First-principles data

| formula | case | functional | remark | log10 k_fwd (k_fwd in s⁻¹, adsorbed reactant) at 250 °C |
|---|---|---|---|---|
| OH-terminated amorphous SiO₂ (4.1 OH nm⁻²) | reaction O-H* + RuCpEt(CO)2 → O-Ru(C5H5)(CO)2* + C2H6 (RuCpEt(CO)2 = dicarbonyl(cyclopentadienyl)(ethyl)ruthenium) at a full inhibitor layer of bis(dimethylamino)dimethylsilane (bound by SiMe2(NMe2)2 + H* → SiC4H12N* + C2H7N; 2.1 per nm²), surface cell area 1.45 nm², p = 10 Pa | transition-state theory on optB88-vdW//r²SCAN+rVV10 | not checked against measurements; a structure isn't fully relaxed; from a constrained structure, not a true saddle; one patch of a glass that a learned potential made; the slab has a lower form; with estimated vibrations | -20.6 |
| clean (110) facet of W | reaction [C4H9S]* + Hf(OiPr)4 → OiPr* + [C4H9S]Hf(OiPr)3 (Hf(OiPr)4 = tetraisopropoxohafnium) at a full inhibitor layer of butanethiol (bound by BuSH → C4H9S* + ½ H2; 6.1 per nm²), surface cell area 1.48 nm², p = 10 Pa | transition-state theory on optB88-vdW//r²SCAN+rVV10 | not checked against measurements; a surface atom is drawn up, over an unknown barrier; an inhibitor lifts off the surface, over an unknown barrier; from a constrained structure, not a true saddle; with estimated vibrations | -81.4 |
| OH-terminated amorphous HfO₂ (6.7 OH nm⁻²) | reaction O-H* + HfCl4 → O-HfCl3* + HCl at a full inhibitor layer of 1,2,4-triazole (bound by triazole + OH* → C2H2N3* + H2O; 4.2 per nm²), surface cell area 1.19 nm², p = 10 Pa | transition-state theory on ωB97M-V//r²SCAN+rVV10 | not checked against measurements; from a constrained structure, not a true saddle; one patch of a glass that a learned potential made; with estimated vibrations | -14.1 |
| bare Ru(0001) | reaction Ru(tmm)(CO)3 → C7H5O3Ru* + H* (by C-H scission; Ru(tmm)(CO)3 = tricarbonyl(trimethylenemethane)ruthenium) at a full inhibitor layer of CF3C2H4SH (bound by CF3C2H4SH → C3H4SF3* + ½ H2; 5.7 per nm²), 1.57 nm² cell, gas at 10 Pa | transition-state theory on rev-vdW-DF2//r²SCAN+rVV10 | not checked against measurements; a surface atom is drawn up, over an unknown barrier; from a constrained structure, not a true saddle; with estimated vibrations | -60.4 |